Simulation summary

According to DFT (PBEsol), In4NAs2Sb in Pmm2 has a formation energy from the elements of 0.05 eV atom⁻¹.
According to r2SCAN meta-GGA, a (110)-cut slab of MgTiAgTl (roughly 10 Å in thickness, outermost Tl sites occupied by Ga) has a net magnetization of 0.31 μ_B/atom.
At the DFT (PBEsol) level, a neutral Cu vacancy in AlCu in P4/mmm (under +1.5% of biaxial strain in the (001) plane, 32-atom cell, Cu-rich) shows a defect formation energy of 0.23 eV.
According to DFT (PBEsol), orthorhombic palladium diselenide has a density of states within about 0.4 eV of the Fermi energy of 0.556 states/eV per atom.